DFT results

At the r²SCAN+rVV10 level, Nb21S8 (I4/m) shows a G-modulus of 85 GPa and an E of 223 GPa.